Calculated properties

HSE06 run on Cs₂ThF₆ (#12) finished: calculated band gap E_g = 8.3 eV
r2SCAN+U run on KCrTi₂O₆ (#10) finished: ρ = 3.45 g/cc, energy above the lowest-energy combination of other phases = 64 meV atom⁻¹